{"compound": "NbMo₃O₈", "system": "ultrathin sheet", "method": "optB88-vdW", "density of states N(E) averaged over approximately E_F ± 0.4 eV [states/eV per atom]": 0.137}
{"compound": "WN", "space_group": "No. 186", "system": "(101̄0) face, film thickness 5.1 Å", "method": "rev-vdW-DF2", "density of states N(E) averaged over approximately E_F ± 0.4 eV [states/eV per atom]": 0.800}
{"compound": "AgCuNiSn", "space_group": "No. 25", "system": "In(Sn) center (site 2 of 2), In doping level: 25%", "method": "PW91", "density of states N(E) averaged over approximately E_F ± 0.4 eV [states/eV per atom]": 0.437}
{"compound": "Ga4Sb3P", "space_group": "P-43m", "system": "Se substituting for Sb, 8.33% Se", "method": "LAK", "density of states N(E) averaged over approximately E_F ± 0.4 eV [states/eV per atom]": 0.171}
{"compound": "HfNb₃S₈", "space_group": "No. 164", "method": "PBE+D3(BJ)", "density of states N(E) averaged over approximately E_F ± 0.4 eV [states/eV per atom]": 0.458}
{"compound": "NbPS", "space_group": "No. 71", "system": "S(P)⁰ center, 30 atoms per supercell", "method": "DFT-PBE", "density of states N(E) averaged over approximately E_F ± 0.4 eV [states/eV per atom]": 0.537}
{"compound": "LiPdGa₂", "space_group": "No. 225", "system": "Au(Pd) center, site fraction 1/8", "method": "DFT (r2SCAN)", "remark": "doubtful: the k-mesh, or the interpolation on it, may be too coarse", "density of states N(E) averaged over approximately E_F ± 0.4 eV [states/eV per atom]": 0.218}
{"compound": "B20 NiSi", "space_group": "P213", "system": "neutral Si vacancy, 32-atom cell", "method": "RPBE", "density of states N(E) averaged over approximately E_F ± 0.4 eV [states/eV per atom]": 0.367}